| crystal | space group | case | method | remark | result |
|---|---|---|---|---|---|
| Mo$_{2}$S$_{3}$Te | C2/m | 2D form, layer count 1 | r²SCAN+D3(BJ) | - | cleaving energy 0.4 J m⁻² |
| Ba$_{2}$Bi | I4/mmm | - | DFT (PBEsol) | - | electronic DOS in a window of about ±0.4 eV centered on the Fermi energy 0.709 states/eV per atom |
| HfNbAg | P4/nmm | - | r²SCAN+D3(BJ)-ATM+SOC | - | electronic DOS in a window of about ±0.2 eV centered on the Fermi energy 0.759 states/eV per atom |
| Al$_{2}$Cl$_{8}$V | C2/c | - | rVV10 | - | calculated largest energy gap near the Fermi level 1.740 eV; calculated ε(lowest unoccupied) − ε(highest occupied) 1.740 eV |
| Ba2Pt3PdZn4 | P-4m2 | - | DFT (r2SCAN) | - | unit-cell parameter a 4.455 Å; c-axis length 10.42 Å |
| BaPdSr$_{3}$(100) | I4mm | 9.1 Å thin film | PET-OMAD-S (machine-learned potential) | - | surface energy σ 0.3 J m⁻² |
| Au$_{4}$Lu(100) | I4/m | 9.9 Å thin film | BLYP | - | work function φ 4.0 eV |
| Ge$_{7}$Si$_{5}$ | Pm | neutral V$_\text{Ge}$ (site 1 of 7), 24-site supercell, μ_Ge at the Ge-rich limit | hybrid DFT (HSE06) | doubtful: it includes the strain energy of another functional's geometry | defect formation energy 3.3 eV |